With HSE06-D3//r2SCAN+rVV10, we obtain for CH2F2 adsorbed on fluorinated α-Al2O3(0001), with 15.3 bridging F per nm² (coverage 0.73 per nm², intact) (remark: not checked against measurements) an electronic adsorption energy ΔE_ads, exothermic negative of -0.17 eV.

With rev-vdW-DF2, we obtain for Hf(OEt)4 adsorbed on bare Ru(0001) (molecularly adsorbed at 0.63 per nm²) (remark: the same calculation in r2SCAN+rVV10 missed its lab check; counts from the monomer, though the vapour can be largely dimers) an electronic adsorption energy ΔE_ads, exothermic negative of -2.78 eV.

Calculations on trisilylamine adsorbed on amorphous SiO2 with 4.1 Si-CH3 per nm² (molecularly adsorbed at 0.69 per nm²) with r2SCAN+rVV10 (remark: not checked against measurements; one small patch, and a learned potential made the glass) yield an electronic adsorption energy ΔE_ads, exothermic negative of -0.55 eV.

With RPBE, we obtain for C2H2 adsorbed on bare cubic TaN(100), distorted (coverage 0.65 per nm², intact) (remark: the same calculation in r2SCAN+rVV10 missed its lab check; may include a relaxation of the slab itself; the thin slab distorts; the surface is metastable, as it has a lower form; a bond of the surface opens) an electronic adsorption energy ΔE_ads, exothermic negative of -1.73 eV.

Calculations on surface-bound CH4 on IrSi (011) in the b < a < c axis setting, Si-terminated with RPBE//rev-vdW-DF2 (remark: the same calculation in rev-vdW-DF2 missed its lab check) yield an adsorbate binding energy (negative = attractive) of 0.09 eV.

With ωB97M-V//r2SCAN+rVV10, we obtain for Hf(OEt)4 adsorbed on β-Si3N4(0001) with 6.0 NH2 and 6.0 NH per nm² (coverage 0.67 per nm², intact) (remark: not checked against measurements; counts from the monomer, though the vapour can be largely dimers) an electronic adsorption energy ΔE_ads, exothermic negative of -1.47 eV.

With rev-vdW-DF2//r2SCAN+rVV10, we obtain for 1,2,4-triazole adsorbed on hydroxylated monoclinic ZrO2(-111), with 4.5 bridging OH per nm² (molecularly adsorbed at 0.75 per nm²) (remark: not checked against measurements) an electronic adsorption energy ΔE_ads, exothermic negative of -1.31 eV.

With HSE06-D3//r2SCAN+rVV10, we obtain for adsorbed SiH4 on the Si0.5Ge0.5(100)-2×1 surface with singly H-terminated dimers (one H per dimer atom) (molecularly adsorbed at 0.82 per nm²) (remark: not checked against measurements; one random arrangement of the alloy) an electronic adsorption energy ΔE_ads, exothermic negative of -0.31 eV.

Calculations on AlEt3 adsorbed on amorphous InGaZnO4 with 6.9 OH per nm² (molecularly adsorbed at 0.86 per nm²) with HSE06-D3//r2SCAN+rVV10 (remark: not checked against measurements; one small patch, and a learned potential made the glass; counts from the monomer, though the vapour can be largely dimers; the surface is metastable, as it has a lower form; at best metastable, as a reacted form is lower in r2SCAN+rVV10) yield an electronic adsorption energy ΔE_ads, exothermic negative of -2.09 eV.

With rev-vdW-DF2, we obtain for MoO2(acac)2 adsorbed on Mo(110) precovered with 4.6 H per nm² (1.75 nm² cell, acac: acetylacetonate) (remark: this method missed its lab check on clean surfaces; an adsorbed state may be short-lived) an adsorbate binding energy (negative = attractive) of -5.85 eV and a change in adsorption energy relative to the clean surface (positive = weaker binding) of 0.15 eV.

With ωB97M-V//r2SCAN+rVV10, we obtain for CoCp(CO)2 adsorbed on fluorinated wurtzite ZnO(10-10), with 11.9 F per nm² (molecularly adsorbed at 0.75 per nm²) (remark: not checked against measurements; the surface is metastable, as it has a lower form; a bond of the surface opens) an electronic adsorption energy ΔE_ads, exothermic negative of -1.28 eV.

Calculations on (benzene)(1,3-cyclohexadiene)ruthenium adsorbed on hydroxylated anatase TiO2(001), with 4.7 terminal OH per nm² (molecularly adsorbed at 0.78 per nm²) with RPBE-D3//r2SCAN+rVV10 (remark: not checked against measurements; the real surface's reconstruction is left out) yield an electronic adsorption energy ΔE_ads, exothermic negative of -0.91 eV.

Calculations on HF adsorbed on graphite(0001) (molecularly adsorbed at 0.77 per nm²) with RPA@PBEsol//r2SCAN+rVV10 (remark: not checked against measurements) yield an electronic adsorption energy ΔE_ads, exothermic negative of -0.07 eV.

With ωB97M-V//r2SCAN+rVV10, we obtain for SiH3(NiPr2) adsorbed on Si(100)-(2×1), with one OH and one H on each dimer, and every OH on the same side of the row (coverage 0.85 per nm², intact) (remark: not checked against measurements) an electronic adsorption energy ΔE_ads, exothermic negative of -0.75 eV.

Calculations on adsorbed Cl atom on I-precovered Rh(111), I precoverage 6.0 × 10¹⁴ cm⁻² (periodic surface cell of 1.01 square nanometres) with RPBE//rev-vdW-DF2 (remark: the same calculation in rev-vdW-DF2 missed its lab check on clean surfaces) yield an adsorbate binding energy (negative = attractive) of -2.28 eV and a change in adsorption energy relative to the clean surface (positive = weaker binding) of 0.68 eV.

Calculations on SiH2(NMe2)2 adsorbed on hydroxylated monoclinic HfO2(-111), with 2.3 terminal OH and 2.3 bridging OH per nm² (molecularly adsorbed at 0.76 per nm²) with r2SCAN+rVV10 (remark: not checked against measurements; a bond of the surface opens) yield an electronic adsorption energy ΔE_ads, exothermic negative of -1.52 eV.

Calculations on Al(CH3)Cl2(ads) on Al3Ti(110) with Al termination with optB88-vdW//rev-vdW-DF2 (remark: the same calculation in rev-vdW-DF2 missed its lab check) yield an adsorbate binding energy (negative = attractive) of -1.76 eV and an E_f (vs. Al(s), CH4(g), HCl(g), H2(g)) of -3.54 eV.

With rev-vdW-DF2//r2SCAN+rVV10, we obtain for CoCp(CO)2 adsorbed on hydroxylated rutile SnO2(110), with 4.7 terminal OH and 4.7 bridging OH per nm² (molecularly adsorbed at 0.78 per nm²) (remark: not checked against measurements; the gap nearly closes, so it's sensitive to the cell and method; depends on the slab's thickness) an electronic adsorption energy ΔE_ads, exothermic negative of -0.53 eV.

Calculations on SiCl4 adsorbed on 4H-SiC(0001), with one OH on each top Si atom (coverage 1.02 per nm², intact) with r2SCAN+rVV10 (remark: not checked against measurements; an idealized termination) yield an electronic adsorption energy ΔE_ads, exothermic negative of -0.38 eV.

With optB88-vdW//rev-vdW-DF2, we obtain for HCl on Al/Sc-terminated Al3Sc(111) with 8.6 preadsorbed Cl atoms/nm² (periodic surface cell of 1.16 square nanometres) (remark: the same calculation in rev-vdW-DF2 missed its lab check on clean surfaces) an adsorbate binding energy (negative = attractive) of -0.22 eV.

Calculations on CO adsorbed on the Ir(111) surface with 3.9 preadsorbed CO per nm² (periodic surface cell of 1.03 square nanometres) with r2SCAN+rVV10//rev-vdW-DF2 (remark: the same calculation in rev-vdW-DF2 missed its lab check on clean surfaces) yield an adsorbate binding energy (negative = attractive) of -2.18 eV and a change in adsorption energy relative to the clean surface (positive = weaker binding) of 0.25 eV.

Calculations on aniline adsorbed on a free monolayer of MoS2, with one top S in 16 missing (molecularly adsorbed at 0.72 per nm²) with r2SCAN+rVV10 (remark: not checked against measurements) yield an electronic adsorption energy ΔE_ads, exothermic negative of -0.64 eV.

With rev-vdW-DF2, we obtain for TaCl4(ads) on Al3Ta(110) with Al termination (remark: this method missed its lab check; the program warned about an electronic state) an adsorbate binding energy (negative = attractive) of -3.34 eV and an energy of formation from Ta(s), HCl(g) and H2(g) of -5.60 eV.

With vdW-DF2, we obtain for CO adsorbed on TiN(111) whose next N layer is made up entirely of O, with one H per three O, attached to O (molecularly adsorbed at 1.08 per nm²) (remark: not checked against measurements; an idealized termination) an electronic adsorption energy ΔE_ads, exothermic negative of -0.24 eV.